Computed values

r²SCAN predicts that Ba5Ga6O14 (Cmc21) has an average volume of barium atoms by Bader partitioning of 24.1 Å^3, an average volume of gallium atoms by Bader partitioning of 9.3 Å^3 and an average volume of oxygen atoms by Bader partitioning of 16.3 Å^3.
r²SCAN predicts that WCrFeAl (F-43m) has an average volume of tungsten atoms by Bader partitioning of 17.9 Å^3, an average volume of chromium atoms by Bader partitioning of 12.6 Å^3, an average volume of iron atoms by Bader partitioning of 14.5 Å^3 and an average volume of aluminum atoms by Bader partitioning of 7.1 Å^3.
r²SCAN+rVV10 predicts that YBiTe3 (P21/m) has an average volume of yttrium atoms by Bader partitioning of 16.4 Å^3, an average volume of bismuth atoms by Bader partitioning of 26.9 Å^3 and an average volume of tellurium atoms by Bader partitioning of 45.4 Å^3.
r²SCAN predicts that MgAu5Al (P4/mmm) has an average volume of magnesium atoms by Bader partitioning of 5.7 Å^3, an average volume of gold atoms by Bader partitioning of 22.7 Å^3 and an average volume of aluminum atoms by Bader partitioning of 5.3 Å^3.
r²SCAN gives Hf3Ni4Sb2As2 (I-42m) an average volume of hafnium atoms by Bader partitioning of 14.0 Å^3, an average volume of nickel atoms by Bader partitioning of 15.3 Å^3, an average volume of antimony atoms by Bader partitioning of 25.6 Å^3 and an average volume of arsenic atoms by Bader partitioning of 24.3 Å^3.
r²SCAN gives Ba7Ge3N2 (Cmmm) an average volume of barium atoms by Bader partitioning of 29.2 Å^3, an average volume of germanium atoms by Bader partitioning of 45.8 Å^3 and an average volume of nitrogen atoms by Bader partitioning of 18.7 Å^3.
r²SCAN gives V3W2Mo (Cmmm) an average volume of vanadium atoms by Bader partitioning of 11.2 Å^3, an average volume of tungsten atoms by Bader partitioning of 18.3 Å^3 and an average volume of molybdenum atoms by Bader partitioning of 17.0 Å^3.
r²SCAN predicts that LaBS3O12 (C2/c) has an average volume of lanthanum atoms by Bader partitioning of 18.2 Å^3, an average volume of boron atoms by Bader partitioning of 1.1 Å^3, an average volume of sulfur atoms by Bader partitioning of 3.4 Å^3 and an average volume of oxygen atoms by Bader partitioning of 15.5 Å^3.